Calculated properties

TASK run on H interstitial near the amorphous SiO2/amorphous InGaZnO4 interface, within amorphous InGaZnO4, 1.0 Å off interface 1, attached to 1 O in charge state q = +1, to 2 Ga in charge state q = -1 (remark: one site in one model; one charge is only metastable; the glass itself may hold the carrier; the same calculation in HSE06 missed its lab check) finished: (+1/-1) charge transition level above the VBM of amorphous InGaZnO4 = 2.76 eV